We ran r2SCAN on LaZn2AlGe [P4/nmm] and found that its La 5d PDOS per atom integrated over occupied states is 2.4, its band center ε_5d − E_F of occupied La states is -2.85 eV, its La 4f PDOS per atom integrated over occupied states is 0.2, its band center ε_4f − E_F of occupied La states is -1.91 eV, its Zn 3d PDOS per atom integrated over occupied states is 9.9 and its band center ε_3d − E_F of occupied Zn states is -8.12 eV. We ran r²SCAN+rVV10 on Zr2TeSe2 [Immm] and found that its Zr 4d PDOS per atom integrated over occupied states is 3.0, its band center ε_4d − E_F of occupied Zr states is -3.38 eV, its Te 5s PDOS per atom integrated over occupied states is 1.7, its band center ε_5s − E_F of occupied Te states is -11.88 eV, its Te 5p PDOS per atom integrated over occupied states is 4.5 and its band center ε_5p − E_F of occupied Te states is -3.33 eV. When C10H12N6O2 [P2_1/c] is calculated with r²SCAN+rVV10, the N 2p PDOS per atom integrated over occupied states is 3.4 and the normalized first moment of the occupied N 2p projected density of states about the VBM is -4.62 eV. We ran r²SCAN+rVV10 on ZrSe2 [I4/m] and found that its Zr 4d PDOS per atom integrated over occupied states is 2.7, its Se 4p PDOS per atom integrated over occupied states is 4.5 and its normalized first moment of the occupied Se 4p projected density of states about the VBM is -2.31 eV. When BaPdZrSe3 [P2_1/m] is calculated with r²SCAN+rVV10, the Ba 5p PDOS per atom integrated over occupied states is 6.0, the band center ε_5p − E_F of occupied Ba states is -13.60 eV, the Pd 4d PDOS per atom integrated over occupied states is 9.3, the band center ε_4d − E_F of occupied Pd states is -2.58 eV, the Zr 4d PDOS per atom integrated over occupied states is 2.8 and the Se 4p PDOS per atom integrated over occupied states is 4.8. When TaNiRuIr [Pmmm] is calculated with r2SCAN, the Ir 5d PDOS per atom integrated over occupied states is 7.9 and the band center ε_5d − E_F of occupied Ir states is -3.62 eV. When Rh6PtZn [C2/m] is calculated with r2SCAN, the Rh 4d PDOS per atom integrated over occupied states is 8.2, the band center ε_4d − E_F of occupied Rh states is -2.88 eV, the Pt 5d PDOS per atom integrated over occupied states is 8.8, the band center ε_5d − E_F of occupied Pt states is -3.97 eV, the Zn 3d PDOS per atom integrated over occupied states is 10 and the band center ε_3d − E_F of occupied Zn states is -7.15 eV. When La3Cu2Al7 [R-3m] is calculated with r2SCAN, the Al 3p PDOS per atom integrated over occupied states is 2.2 and the band center ε_3p − E_F of occupied Al states is -2.92 eV. When Mg3(PO4)2 [P-1] is calculated with r2SCAN, the P 3p PDOS per atom integrated over occupied states is 1.0, the normalized first moment of the occupied P 3p projected density of states about the VBM is -4.94 eV, the O 2p PDOS per atom integrated over occupied states is 5.2 and the normalized first moment of the occupied O 2p projected density of states about the VBM is -2.65 eV. When Y5CoGa2 [Pbam] is calculated with r2SCAN, the Ga 4p PDOS per atom integrated over occupied states is 2.5 and the band center ε_4p − E_F of occupied Ga states is -1.49 eV. We ran r²SCAN+U on K2Co3(P2O7)2·2H2O [P2_1/c] and found that its P 3p PDOS per atom integrated over occupied states is 1.1, its normalized first moment of the occupied P 3p projected density of states about the VBM is -5.93 eV, its O 2p PDOS per atom integrated over occupied states is 5.1 and its normalized first moment of the occupied O 2p projected density of states about the VBM is -3.77 eV. We ran r2SCAN on HfTi2AuC [P4/mmm] and found that its Hf 5d PDOS per atom integrated over occupied states is 3.1, its band center ε_5d − E_F of occupied Hf states is -2.85 eV, its Ti 3d PDOS per atom integrated over occupied states is 2.8, its band center ε_3d − E_F of occupied Ti states is -2.12 eV, its Au 5d PDOS per atom integrated over occupied states is 9.5 and its band center ε_5d − E_F of occupied Au states is -5.09 eV. We ran r2SCAN on Lu2O2(CO3) [Cmcm] and found that its Lu 5d PDOS per atom integrated over occupied states is 1.2, its normalized first moment of the occupied Lu 5d projected density of states about the VBM is -2.93 eV, its Lu 4f PDOS per atom integrated over occupied states is 14, its normalized first moment of the occupied Lu 4f projected density of states about the VBM is -1.96 eV, its C 2p PDOS per atom integrated over occupied states is 1.4 and its normalized first moment of the occupied C 2p projected density of states about the VBM is -6.73 eV. We ran r2SCAN on Tl2PdF4 [C2/m] and found that its F 2p PDOS per atom integrated over occupied states is 5.6 and its normalized first moment of the occupied F 2p projected density of states about the VBM is -4.04 eV. When Zr3Te4S2 [P3m1] is calculated with r²SCAN+rVV10, the Zr 4d PDOS per atom integrated over occupied states is 2.8, the Te 5s PDOS per atom integrated over occupied states is 1.8, the band center ε_5s − E_F of occupied Te states is -11.15 eV, the Te 5p PDOS per atom integrated over occupied states is 4.3, the band center ε_5p − E_F of occupied Te states is -2.68 eV and the S 3p PDOS per atom integrated over occupied states is 4.6. We ran r2SCAN on Hf3N [R-3c] and found that its Hf 5d PDOS per atom integrated over occupied states is 2.8, its band center ε_5d − E_F of occupied Hf states is -1.87 eV, its N 2p PDOS per atom integrated over occupied states is 4.1 and its band center ε_2p − E_F of occupied N states is -5.06 eV. We ran r²SCAN+U on Li4FeAsO6 [C2] and found that its Fe 3d PDOS per atom integrated over occupied states is 5.7, its normalized first moment of the occupied Fe 3d projected density of states about the VBM is -5.64 eV, its As 4s PDOS per atom integrated over occupied states is 0.7, its normalized first moment of the occupied As 4s projected density of states about the VBM is -9.31 eV, its As 4p PDOS per atom integrated over occupied states is 1.2 and its normalized first moment of the occupied As 4p projected density of states about the VBM is -5.54 eV. When C6H4BrClO [P2_1/c] is calculated with r²SCAN+rVV10, the C 2p PDOS per atom integrated over occupied states is 2.7, the normalized first moment of the occupied C 2p projected density of states about the VBM is -5.08 eV, the H 1s PDOS per atom integrated over occupied states is 0.6, the normalized first moment of the occupied H 1s projected density of states about the VBM is -6.46 eV, the O 2p PDOS per atom integrated over occupied states is 4.6 and the normalized first moment of the occupied O 2p projected density of states about the VBM is -5.55 eV. We ran r²SCAN+rVV10 on EuSn2I6 [R-3m] and found that its I 5p PDOS per atom integrated over occupied states is 5.2 and its normalized first moment of the occupied I 5p projected density of states about the VBM is -3.79 eV. We ran r²SCAN+U+rVV10 on Tl2CoCl4 [P2_1/m] and found that its Tl 6s PDOS per atom integrated over occupied states is 1.9, its normalized first moment of the occupied Tl 6s projected density of states about the VBM is -3.14 eV, its Tl 6p PDOS per atom integrated over occupied states is 0.7, its Co 3d PDOS per atom integrated over occupied states is 7.2, its normalized first moment of the occupied Co 3d projected density of states about the VBM is -3.04 eV and its Cl 3p PDOS per atom integrated over occupied states is 5.5. We ran r2SCAN on Rb2HgF6 [Fm-3m] and found that its Rb 4p PDOS per atom integrated over occupied states is 6.0, its normalized first moment of the occupied Rb 4p projected density of states about the VBM is -7.41 eV, its Hg 5d PDOS per atom integrated over occupied states is 9.3, its normalized first moment of the occupied Hg 5d projected density of states about the VBM is -5.75 eV, its F 2p PDOS per atom integrated over occupied states is 5.6 and its normalized first moment of the occupied F 2p projected density of states about the VBM is -1.87 eV. We ran r2SCAN on PaFeH6 [R-3m] and found that its Pa 6d PDOS per atom integrated over occupied states is 2.5, its normalized first moment of the occupied Pa 6d projected density of states about the VBM is -5.32 eV, its Pa 5f PDOS per atom integrated over occupied states is 1.9, its normalized first moment of the occupied Pa 5f projected density of states about the VBM is -1.54 eV, its Fe 3d PDOS per atom integrated over occupied states is 7.0 and its normalized first moment of the occupied Fe 3d projected density of states about the VBM is -2.44 eV. When LaMg2Sn [P4/mmm] is calculated with r2SCAN, the La 5d PDOS per atom integrated over occupied states is 2.9, the band center ε_5d − E_F of occupied La states is -1.70 eV, the La 4f PDOS per atom integrated over occupied states is 0.1, the band center ε_4f − E_F of occupied La states is -1.13 eV, the Sn 5s PDOS per atom integrated over occupied states is 1.5 and the band center ε_5s − E_F of occupied Sn states is -7.27 eV. When Sc2RhIn8 [P4/mmm] is calculated with r2SCAN, the Sc 3d PDOS per atom integrated over occupied states is 2.0, the band center ε_3d − E_F of occupied Sc states is -1.82 eV, the Rh 4d PDOS per atom integrated over occupied states is 8.5, the band center ε_4d − E_F of occupied Rh states is -2.64 eV, the In 5s PDOS per atom integrated over occupied states is 1.1 and the band center ε_5s − E_F of occupied In states is -5.94 eV.